Calculated properties

rev-vdW-DF2 run on decomposition of CH3CH2I* to CH2CH2I* + H* over Ru(0001) in the presence of coadsorbed cyclopentadienyl (Cp) at 1.9 nm⁻², 1.59 nm² surface supercell (remark: this method missed its lab check on clean surfaces' barriers; the saddle is mainly another motion than the bond's breaking; a reactant or product has no intact minimum; further bonds break past the saddle) finished: Ea from the adsorbed reactant = 0.13 eV
r2SCAN+rVV10 run on amorphous Si36O75H6 cell representing SiO2 with one OH per six silicon atoms, reaction Si-O + CH3OH → Si-OCH3 + H-O of one molecule with one Si-O bond, after reaction at a typical 1.61 Å bond between the Si under attack (4 O neighbors) and the leaving O (2 Si neighbors, bond angle 156°) (remark: the glass is a bond-switching model) finished: Si–O distance (attacked atom to leaving atom) = 3.23 angstrom, r(Si_attacked–O_molecule) = 1.62 angstrom, separation between the incoming molecule's O and the transferred H = 1.73 angstrom, internuclear distance r from the migrating H to the leaving-group O = 0.98 angstrom
transition-state theory on ωB97M-V//r2SCAN+rVV10 run on LiF (100) surface, ligand transfer F* + SiHCl3 → Cl* + SiHFCl2, which hands Cl to a top Li atom (originally bonded to 5 F), surface unit cell of 1.18 nm² (remark: r2SCAN+rVV10 missed its lab check on barriers; the saddle may be that of another motion) finished: log10 r (r in s⁻¹ per free site) from the gas phase at 1 Torr, 150 °C = -5.4, log10 r (r in s⁻¹ per free site) from the gas phase at 1 Torr, 250 °C = -4.2, log10 r (r in s⁻¹ per free site) from the gas phase at 1 Torr, 350 °C = -3.3, log10 of the surface reaction rate constant in s⁻¹ at 150 °C, from the adsorbed state = 2.0, log10 of the surface reaction rate constant in s⁻¹ at 250 °C, from the adsorbed state = 3.9, log10 of the surface reaction rate constant in s⁻¹ at 350 °C, from the adsorbed state = 5.2
RPBE on rescaled r2SCAN geometries run on TiB2 (P6/mmm), interstitial N, most stable site, N taken from NH3 with release of H2 (remark: not checked against measurements) finished: E_sol (no ZPE) = 5.70 eV, zero-point-corrected dissolution energy (zero-point term from r²SCAN) = 5.33 eV
unimolecular rate theory on ωB97M(2)//PBE0-D3(BJ) run on gaseous Co(Me-amd)2, 10 Pa in 100 Pa of N2, Me-amd: N,N'-dimethylacetamidinate (remark: the same calculation in ωB97M-V missed its lab check on main-group rates; a ground state's spin is unsure) finished: log10(k_max / s⁻¹) for total one-step unimolecular decomposition at 100 °C, with k_max an upper bound = -17.3, log10(k_max / s⁻¹) for total one-step unimolecular decomposition at 200 °C, with k_max an upper bound = -9.2, log10(k_max / s⁻¹) for total one-step unimolecular decomposition at 300 °C, with k_max an upper bound = -4.0, log10(k_max / s⁻¹) for total one-step unimolecular decomposition at 400 °C, with k_max an upper bound = -0.3
r2SCAN run on wurtzite AlN (P63mc), Ge on Al's site next to interstitial H, charge 0, Cs symmetry, atom: the defect's H, with 1 Ge and 2 Al as neighbours finished: Einstein frequency along the stiffest axis (all other atoms fixed) = 1710 1/cm, second-highest vibrational wavenumber from the single-atom partial Hessian (all other atoms frozen) = 1592 1/cm, Einstein-oscillator wavenumber ν̃_E for one atom vibrating along its axis of smallest force constant in an otherwise rigid lattice = 1346 1/cm
HISS run on monoclinic gallia, v_{O}-Sn_{Ga} complex, Ga site with 4 O neighbours at a mean 1.84 Å and O site with 3 Ga neighbours at a mean 1.91 Å, magnetic moment 1 μ_B at q = +2 and 0 μ_B at q = +1, metastable configuration at q = +2 (remark: one charge is never the lowest (negative U); the pair isn't bound at some charges; the host also self-traps holes; such values missed their lab check) finished: vertical luminescence energy for valence-band hole capture, initial defect charge +1 = 0.69 eV, E_opt (vertical), hole photoionization to the valence band from charge +2 = 2.96 eV
r2SCAN+rVV10 run on α-cristobalite SiO2(101) with 4.9 Q3 silanols (single Si-OH) per nm², reaction O-SbI2* + H2O → O-SbI(OH)* + HI (co-reactant's ligand exchange; following O-H* + SbI3 → O-SbI2* + HI; the grafted Sb is bonded to one O of the surface), surface cell area 1.63 nm² (remark: not checked against measurements) finished: E_ads before reaction (negative = bound) = -0.74 eV, reaction energy from separated reactants to separated products = 0.60 eV, reaction energy to the adsorbed product state, referenced to the separated reactants, before desorption = 0.31 eV, energy of desorption of the gaseous product = 0.30 eV
harmonic transition-state theory on optB88-vdW//rev-vdW-DF2 run on the reaction Rh(chd)* + O* → Rh(cyclo[CH2CHCHCHCHCH])* + OH* on Rh(100), chd: 1,3-cyclohexadiene (remark: the same calculation in rev-vdW-DF2 missed its lab check on barriers; a lower path, on which other bonds change too, may exist) finished: log10 of the forward rate constant in site⁻¹ s⁻¹ at 200 °C and unit coverages = 3.1, log10 of the forward rate constant in site⁻¹ s⁻¹ at 300 °C and unit coverages = 4.8, log10 of the forward rate constant in site⁻¹ s⁻¹ at 400 °C and unit coverages = 6.0
rev-vdW-DF2 run on Si3H8 adsorbed on Si-terminated TaSi2(10-12) precovered with 15.7 F per nm², 1.53 nm² cell (remark: this method missed its lab check on clean surfaces; the surface itself rearranges; the layer rearranges into a lower form than its reference; an adsorbed state may be short-lived; it may split as it lands; the layer has a lower arrangement that the search missed; the search may have missed a lower arrangement of the layer; may include a further rebuilding of the surface) finished: binding energy to the surface (negative if bound) = -0.45 eV
HSE06 run on GaN (gallium(III) nitride), S_{N}-Fe_{Ga} complex, charge +1, spin 5/2, about C3v symmetry, nucleus: S with 3 Ga at 2.26 Å and 1 Fe at 2.29 Å, part of the defect, 2.29 Å from the atom with the most spin finished: ³³S nuclear quadrupole coupling constant = 0.90 MHz, η_EFG = 0.00, Voronoi spin population of the atom = 0.122 electrons, net s-electron spin within the atom's projector augmented-wave sphere = 0.012 electrons, p-orbital spin population in the atom's PAW sphere = 0.069 electrons, Nd↑ − Nd↓ in the atom's PAW sphere = 0.004 electrons
rev-vdW-DF2 run on SiH2I2* → SiH2I* + I* on Si-terminated IrSi(011) (b < a < c) with 5.1 F nm⁻² preadsorbed, 1.57 nm² surface supercell (remark: this method missed its lab check on clean surfaces' barriers; a bond is so stretched that an adsorbate may be little more than its pieces; an adsorbed state may be short-lived) finished: reverse reaction barrier with respect to separately adsorbed products = 2.50 eV
DD-r2SCAN run on ZnSe (zinc(II) selenide), In_{Zn}, charge-state-specific ground-state geometry (remark: not checked against measurements) finished: isotropic elastic dipole in charge state +1 with the Fermi level at the VBM (positive for lattice expansion) = 5.9 eV
r2SCAN run on CuBe (Pm-3m), in tension along [110], other stresses relaxed (remark: past the first instability in r2SCAN) finished: true stress σ at a tensile strain of 7.5% = 15.7 GPa, true stress σ at a tensile strain of 10% = 20.1 GPa, true stress σ at a tensile strain of 12.5% = 23.8 GPa, true stress σ at a tensile strain of 15% = 26.9 GPa, true stress σ at a tensile strain of 17.5% = 29.4 GPa, true stress σ at a tensile strain of 20% = 31.0 GPa
PBE0-D3(BJ) on r2SCAN+rVV10 geometries run on a-SiOCN (11 at.% H, Si40O40N18C10H14 supercell), reaction Si-O + HBr → Si-Br + H-O of one molecule with one Si-O bond, at a representative 1.61 Å Si–O bond, attacked Si coordinated by 2 O, 1 N and 1 C, leaving O by 2 Si, Si–O–Si angle 152° (remark: not checked against measurements; the glass is a bond-switching model) finished: encounter complex energy relative to the infinitely separated molecule and glass = -0.58 eV
rev-vdW-DF2 run on reaction Mo(N(CH3)2)2* → Mo(CH3NCH2)(N(CH3)2)* + H* on Si-terminated Mo5Si3(110) finished: carbon-hydrogen distance in the activated complex (bond being broken) = 1.59 angstrom, rigid-slab imaginary frequency at the first-order saddle point, given as a positive number = 812 1/cm, q_Bader(ads) at the TS = -0.34 e, zero-point energy correction to the forward activation energy = -0.14 eV
HSE06 run on MgO (Fm-3m), N on O's site next to N on O's site, charge +1, spin 1/2, about D2h symmetry, nucleus: O with 6 Mg at 2.06 to 2.15 Å, 3.35 Å from the atom with the most spin, mean of 8 alike (remark: this charge is never the stable one) finished: ¹⁷O A-tensor eigenvalue of smallest magnitude = -0.11 MHz, oxygen-17 hyperfine interaction tensor eigenvalue with the middle absolute value = -0.14 MHz, principal component of A(¹⁷O) with the largest absolute value = -1.79 MHz, core contribution to the ¹⁷O Fermi contact term = 0.30 MHz
one-shot HSE06 on r2SCAN+rVV10 orbitals and geometries run on unsupported (101) nanosheet comprising 8 cationic layers of orthorhombic Pca21-Hf0.5Zr0.5O2, polar along c, Hf and Zr ordered in alternate layers, after adsorption of 1 HF on each face of the 37 Å² cell (remark: not checked against measurements; it may have no barrier to the lower form; sensitive to the arrangement of H; only metastable; the k-mesh can miss a band edge) finished: electron affinity of the P+ face measured from the bulk EC = 1.72 eV, electron affinity χ of the negatively poled surface, referenced to the bulk conduction band minimum = 3.93 eV
r2SCAN ΔSCF run on amorphous In2O3 (a-In2O3), hydroxyl's O at an O vacancy holding two H (charge +2) (remark: a learned potential made the glass; without the cell's charged background, about 0.2 eV higher per unit of positive charge) finished: mean O 1s core-level binding-energy shift over 7 sites (relative to the O mean in the defect-free film) = 1.98 eV, lowest O 1s core-level shift among 7 sites, relative to the mean O 1s binding energy of the defect-free film = 1.49 eV, shift in O 1s core-electron binding energy (ΔCEBE) from the O average of the film without defects, maximum of 7 sites = 2.65 eV
PBE0-D3(BJ) on r2SCAN+rVV10 geometries run on non-crystalline MgSiO3, reaction Si-O + H2 → Si-H + H-O of one molecule with one Si-O bond, for a representative 1.68 Å bond between the Si under attack (bound to 4 O) and the leaving-group O (bound to 2 Si and 1 Mg, at 90° and 154° to the bond) (remark: not checked against measurements; a learned potential made the glass; the search is unsure in glasses with a metal) finished: encounter complex energy relative to the infinitely separated molecule and glass = -0.12 eV
r2SCAN on HSE06 geometries run on monoclinic ZrO2 (P21/c), Mg on Zr's site next to Nb on Zr's site, charge -2, spin 1/2, about C1 symmetry, nucleus: Zr with 7 O at 2.06 to 2.28 Å, 3.44 Å from the atom with the most spin (remark: hardly checked against measurements for such a metal; the isotropic part lacks core polarization; in a test radical the isotropic part was over 25% off the all-electron value) finished: Zr-91 spin-dipolar hyperfine constant A_dip (A∥ = A_iso + 2A_dip) = 0.50 MHz
RPBE//rev-vdW-DF2 run on reaction AlH3(N(CH3)3)* → AlH2(N(CH3)3)* + H* on Al-terminated Al3Ta(110) precovered with 8.6 CH3O per nm², 1.4 nm² surface supercell (remark: the layer has a lower arrangement that the search missed; the surface itself rearranges; the layer rearranges into a higher form than its reference, and a lower one may exist; any barrier to entering the layer is left out; only an estimate, as no saddle converged) finished: saddle-point energy with respect to the gaseous reactant = 1.55 eV
r2SCAN run on MoN (Pnma), interstitial S, another low site, S takes a site of N and pushes that atom out, S next to 6 Mo and 7 N, host N displaced off the lattice sites, 0.08 Å from the nearest ideal N site finished: shortest sulfur-molybdenum distance = 2.33 angstrom, shortest sulfur-nitrogen distance = 2.81 angstrom
r2SCAN run on NiSi (nickel monosilicide) (Pnma, No. 62), MnP type, b < a < c, under hydrostatic tension (remark: not well converged with the k-mesh, so an early peak may not be real; past the first instability in r2SCAN) finished: stress under hydrostatic tension at 8% mean linear strain = 23.7 GPa, stress under hydrostatic tension at 10% mean linear strain = 25.4 GPa, stress under hydrostatic tension at 12% mean linear strain = 24.7 GPa
HSE06 run on Si (silicon), C_{i}-In_{Si} complex, total spin moment of 1 μB in the 0 charge state and 0 μB in the -1 charge state (remark: such values missed their lab check) finished: relaxation energy in charge state 0, from the equilibrium geometry of charge state -1 = 0.10 eV, mean number of phonons emitted (Huang–Rhys factor) on relaxing in charge state 0 from the charge -1 geometry = 3.4, ħΩ (charge 0, 0/-1 configuration coordinate) = 29 meV, relaxation energy in charge state -1, from the equilibrium geometry of charge state 0 = 0.10 eV, mean number of phonons emitted (Huang–Rhys factor) on relaxing in charge state -1 from the charge 0 geometry = 3.4, ħΩ (charge -1, 0/-1 configuration coordinate) = 30 meV
r2SCAN on r2SCAN+rVV10 geometries run on hydroxylated alpha-phase Al2O3 (0001) with 15.3 × 10¹⁴ bridging OH groups per cm², C atom (in a molecule with no bond to the surface; bonded to 2 H, N and C; one of 2 alike) of intact adsorbed SiMe3(NEt2), coverage = 0.73/nm2 finished: Bader charge on C in the ground state = 0.36 e, Bader charge on core-ionised C, counting the hole's positive charge = -0.73 e, core-hole-induced increase in the adsorbate's Bader electron count (overestimates CT) = 0.06, difference between the highest and lowest initial-state C 1s shifts of like atoms = 0.32 eV
binary-encounter-Bethe (BEB) theory on Hartree-Fock orbitals with an ωB97M-V threshold run on gaseous SbMe2(NEt2), name: (diethylamido)dimethylantimony (remark: this method missed its lab check) finished: maximum total electron ionization cross section σ_max = 23.6 Å²
BEEF-vdW on rev-vdW-DF2 geometries run on clean W(110), ordered monolayer of the phosphonic acid C7H9O3P (R-PO(OH)2 → RPO3H* + ½ H2, R = benzyl), surface density 4.72 molecules per nm², 2 in each cell (remark: this kind of calculation missed its lab check; such changes were mostly too negative) finished: work function shift ΔΦ on coating = -2.51 eV
HSE06+D3(BJ) run on (V_S + N) near the interface of monolayer WS2 with an overlying amorphous HfO2 film, 1.5 Å from interface 1, on the WS2 monolayer side (remark: one site in one model) finished: net magnetic moment (spin only) in charge state -1 = 0.00 μ_B, shortest bond length of the N atom, to W, charge state -1 = 2.010 angstrom, intrinsic atomic orbital charge, N atom, q = -1 = -0.75 e
HSE06 on r2SCAN geometries run on a-In–Ga–Zn–O with cation ratio In:Ga:Zn = 2:3:1, O atom (neighbours Ga at 1.87 Å (which has 4 O), In at 2.09 Å (4 O), In at 2.15 Å (5 O); 2.56 Å from the defect) at an O vacancy with one H 3.0 Å away (charge 0; as H on metal; the missing O was bonded to 2 In, 1 Ga and 1 Zn; the metals nearest to the vacant site are In at 1.9 Å, In at 2.0 Å, In at 2.6 Å, In at 2.9 Å and In at 3.4 Å) (remark: a learned potential made the glass; the structure isn't a minimum in HSE06; this form is never the stable one in HSE06) finished: s-channel spin population in the atom's projector augmented-wave sphere = 0.008 electrons, p-orbital spin population in the atom's PAW sphere = 0.070 electrons
ωB97X-D3(BJ) run on formation of CH3SiH(CH3)SiHClCH3 from SiH(CH3)3 and SiHCl via gas-phase insertion finished: entropy of the singlet transition state relative to the separated reactants at 298 K and 1 bar = -174.0 J/(mol K), ZPE contribution to ΔH‡ relative to the separated reactants on the singlet surface = 7.8 kJ/mol
HSE06 run on defect complex of N_O and H near the interface of amorphous Al2O3 on amorphous InGa3Zn2O8, in the amorphous InGa3Zn2O8, 6.3 Å away from interface 1 (remark: one site in one model) finished: net magnetic moment (spin only) in charge state +1 = 1 μ_B, maximum on-site spin moment from Hirshfeld partitioning, on N, charge state +1 = 0.66 μ_B